{"compound": "Ba2Ta2O7", "space_group": "Imma, No. 74", "system": "+2.4% shear strain between [001] and [010]", "method": "r2SCAN meta-GGA", "elastic strain energy [meV atom⁻¹]": 2.679, "τ [GPa]": 2.412}
{"compound": "HfSnO4", "space_group": "Pnc2", "method": "GGA-PBEsol", "static dielectric constant ε0": 17.0}
{"compound": "Mo3Pt2Cu3", "space_group": "P-4m2, No. 115", "method": "GGA-PBEsol", "remark": "without LO-TO splitting", "highest-frequency Γ mode without LO–TO splitting [cm⁻¹]": 224}
{"compound": "Zn2SnSiO6", "space_group": "R3", "method": "GGA-PBEsol", "elastic tensor component C13 [GPa]": 134.3, "elastic tensor component C33 [GPa]": 304.2, "elastic tensor component C44 [GPa]": 94.95, "polycrystalline Poisson's ratio ν (Hill average)": 0.297, "longitudinal wave velocity of the polycrystalline aggregate [km/s]": 7.476, "aggregate shear-wave velocity VS [km/s]": 4.019}